{"compound": "tetragonal TiMnCo4Si2", "space_group": "P4/nmm", "method": "SevenNet-0 (machine-learned potential)", "atomic volume [Å³/atom]": 11.4}